Computed values

Q: What does HSEsol give for PtIr2Cu (P4/mmm, #123)?
A: The calculated electronic band gap is 0.00 eV.

Task: estimate the DFT (r2SCAN) result for BaHg2 (Imma, #74).
Answer: average DOS within approximately ±0.2 eV of the Fermi level 0.731 states/eV per atom

Task: estimate the hybrid DFT (HSE06) result for Pt3Ni2In (P4/mmm) (remark: doubtful: the run may have ended in a false, metastable or unconverged electronic or spin state; without LO-TO splitting).
Answer: highest optical phonon frequency at Γ 242 1/cm

Task: estimate the hybrid DFT (HSE06) result for NbPt2 (Immm) (+0.8% biaxial strain in the (001) plane).
Answer: lowest zone-center optical phonon frequency (negative if imaginary) 104.1 1/cm

Task: estimate the SevenNet-l3i5 (machine-learned potential) result for Ti4S5O (C2, #5).
Answer: formation energy per atom -1.61 eV atom⁻¹

Q: What does hybrid DFT (HSE06) give for WCo (Pmma, #51) (biaxially strained by +1.5% in the (001) plane, cell otherwise fixed)?
A: The lowest zone-center optical phonon frequency (negative if imaginary) is 53.73 1/cm.

Q: What does MACE-MPA-0 (machine-learned potential) give for Sr4ZnTl (P4/mmm)?
A: The lowest zone-center optical phonon frequency (negative if imaginary) is 32.13 1/cm.

Q: What does MACE-MPA-0 (machine-learned potential) give for Nb2Os3Sn2 (R3m) (remark: without LO-TO splitting)?
A: The highest optical phonon frequency at Γ is 193 1/cm.

Q: What does TM give for In3Ga4P7 (R3m, #160)?
A: The calculated electronic band gap is 0.99 eV.

Q: What does G0W0+BSE give for CaSbO2Cl (P2_1/m, #11) (-1% isotropic strain within the (001) plane)?
A: The electron–hole binding energy of the lowest direct excitonic state is 0.790 eV, the E_opt (first bright exciton) is 5.254 eV and the n(589 nm) with excitonic effects is 2.039.

Q: What does DFT-PBEsol give for Zr6Nb (R-3, #148)?
A: The c33 is 145.5 GPa, the c44 is 7.93 GPa, the Poisson's ratio (Voigt–Reuss–Hill average) is 0.434, the polycrystalline longitudinal sound velocity is 4.064 km/s, the polycrystalline transverse sound velocity is 1.391 km/s and the Debye temperature (elastic) is 169.8 K.

Measurements on VGa (phase not stated) find a band gap of 0 eV (a metal, no gap).
Task: estimate the HSE12 result for VGa (Cmcm, #63).
Answer: calculated electronic band gap 0.00 eV

Task: estimate the r2SCAN0 result for CaTi2O5 (C2, #5).
Answer: calculated electronic band gap 4.77 eV

Task: estimate the MACE-MPA-0 (machine-learned potential) result for Ga4P2AsSb (P3m1).
Answer: lowest zone-center optical phonon frequency (negative if imaginary) 44.40 1/cm

Q: What does hybrid DFT (HSE06) give for Rh2PtNiAl4 (R-3m, #166)?
A: The cell volume per atom is 13.1 Å³/atom.

Task: estimate the DFT-PBEsol result for ordered Cd2PdGa0.5Al0.5 (P-6m2, #187) (in the Mg4Pd2GaAl lattice).
Answer: ρph(300 K) in the ab plane 6.234 μΩ cm, c-axis ρe-ph at 300 K 17.38 μΩ cm, EPC constant λ 0.259 and electron mean free path λ (300 K) 17.73 nm